At the r2SCAN+rVV10 with HSE06 band edges level, a cubic PbSe(110)/cubic LaAlO3(110) junction shows a band offset VBM(PbSe) − VBM(LaAlO3) of 2.58 eV and a band offset CBM(PbSe) − CBM(LaAlO3) of -1.98 eV. At the r2SCAN+rVV10 with HSE06 band edges level, an orthorhombic Ca3VN3(010)/hexagonal MoSe2(0001) junction shows a band offset VBM(Ca3VN3) − VBM(MoSe2) of 0.431 eV and a band offset CBM(Ca3VN3) − CBM(MoSe2) of 0.937 eV. At the r2SCAN+rVV10 with HSE06 band edges level, an orthorhombic PdF4(100)/hexagonal MoTe2(0001) junction shows a band offset VBM(PdF4) − VBM(MoTe2) of -1.66 eV and a band offset CBM(PdF4) − CBM(MoTe2) of 0.0902 eV. According to r2SCAN+rVV10 with HSE06 band edges, a cubic Mg2Si(111)/rhombohedral YOF(0001) junction has a band offset VBM(Mg2Si) − VBM(YOF) of 5.47 eV and a band offset CBM(Mg2Si) − CBM(YOF) of -0.656 eV.